First-principles data

With HSE06 on r²SCAN geometries, we obtain for an H atom (of a hydroxyl; nearest O at 0.979 and 1.97 Å; its O has In at 2.13 Å (which has 5 O), In at 2.19 Å (6 O)) at interstitial H (charge +1; as a hydroxyl; nearest metals Zn at 2.3 Å, In at 2.5 Å, In at 2.6 Å, Ga at 2.8 Å and Zn at 3.0 Å) in amorphous InGaZnO4 (remark: such values missed their lab check, which had only other elements; a learned potential made the glass) a quadrupole coupling C_Q of ²H of 0.253 MHz and a field-gradient asymmetry η of 0.09.